DFT results

r2SCAN run on In6IrSr in Pmma, no. 51 finished: C11 = 91.7 GPa, C12 = 45.4 GPa, C13 = 43.0 GPa, C22 = 95.8 GPa, C23 = 40.0 GPa, C33 = 110 GPa